Computed values

Formula & Space group & Method & Energy by which the lowest direct gap exceeds the band gap with the DD-r2SCANH functional [eV] \\
\hline
As2 I2 Sn1 Zn2 & P$\bar{4}$m2 & DD-r²SCANH with spin-orbit coupling & 0.00 \\
Cd1 O2 Sr1 & Fd$\bar{3}$m & DD-r²SCANH with spin-orbit coupling & 0.51 \\
Br1 Cs2 N1 O3 & Pnma & DD-r²SCANH with spin-orbit coupling & 0.00 \\
Tl2SnTeS2 & Cmcm & DD-r²SCANH with spin-orbit coupling & 0.30 \\
As1 S4 Tl3 & I$\bar{4}$3m & DD-r²SCANH with spin-orbit coupling & 0.01 \\
Al1 Mg2 Na1 Se4 & Pmn2$_1$ & DD-r²SCANH with spin-orbit coupling & 0.00 \\
Al2 Cd1 Ge1 P4 & I$\bar{4}$2m & DD-r²SCANH with spin-orbit coupling & 0.44 \\
Al1 Au1 Hg1 Mg1 O4 & P2/m & DD-r²SCANH with spin-orbit coupling & 0.19 \\